Calculated properties

optB88-vdW run on rhombohedral TiHf2Se6 (R-3, No. 148), under biaxial strain of -3% in the (0001) plane finished: D(E) averaged from about 0.2 eV below to about 0.2 eV above EF = 0.147 states/eV per atom
HSE06+D3(BJ) run on As3PSe6 (Pm) finished: theoretical energy gap = 0.40 eV